First-principles data

## In17RuMo2SbO36 in P1
r2SCAN meta-GGA results
bulk modulus: 168 GPa

## KAg23YNi7F48 in P-1
r2SCAN+U results
bulk modulus: 68 GPa

## NaCuAl2Si in P4/nmm
r2SCAN meta-GGA results
bulk modulus: 54 GPa

## SrO in P4/mnc
r2SCAN meta-GGA results
bulk modulus: 80 GPa
measured: SrO (rock salt, Fm-3m): bulk modulus 89.26 GPa (single crystal, 298 K, isothermal, ultrasonic pulse)

## Mg3N6Te2 in C2/m
r2SCAN+rVV10 results
bulk modulus: 139 GPa

## Mg2Cd15Si6B2O32 in P-1
r2SCAN meta-GGA results
bulk modulus: 121 GPa

## Co3IrGe3Sb6Se3 in R-3
r2SCAN+rVV10 results
bulk modulus: 95 GPa

## FePt4Ga3 in R3
r2SCAN meta-GGA results
bulk modulus: 197 GPa

## K2Pd6Si in Fm-3m
r2SCAN meta-GGA results
bulk modulus: 92 GPa

## LaTi3VN5 in Pmmn
GGA-PBEsol results
bulk modulus: 241 GPa

## MnFeGe in P-62m
r2SCAN meta-GGA results
bulk modulus: 150 GPa

## Ta2Si in I4/mcm
GGA-PBEsol results
bulk modulus: 228 GPa

## Ta2Au2Al2C in P-3m1
r2SCAN meta-GGA results
bulk modulus: 170 GPa

## Ba2Co7As24 in R-3
DFT-LDA results
bulk modulus: 117 GPa

## MgNiSiO4 in Imma
r2SCAN+U results
bulk modulus: 187 GPa

## RaBa3Al8O16 in P-31m
r2SCAN meta-GGA results
bulk modulus: 96 GPa